Calculations on LuNbGe4 (Amm2) with rev-vdW-DF2 (remark: doubtful: it includes the strain energy of another functional's geometry) yield an E_f of -0.43 eV atom⁻¹.